Calculations on a surface Mo atom (bonded to H and 10 Mo, and to C of the adsorbate; level with the adsorbate-free surface's top heavy atom) beside reacted SiMe3(NMe2) (split into C4H12NSi (on Mo) and CH3 (on Mo)) on bare (110)-oriented molybdenum surface (coverage 0.89 × 10¹⁴ cm⁻²) with PBEsol ΔSCF on r2SCAN+rVV10 geometries (remark: its lab check passed, but had no case like this; other products may be lower) yield a Mo 3d5/2 core-level binding energy (CLBE, Fermi-level reference, aligned to one measured peak) of 227.76 eV and a Mo 3d5/2 core-level shift with respect to the substrate line of -0.14 eV.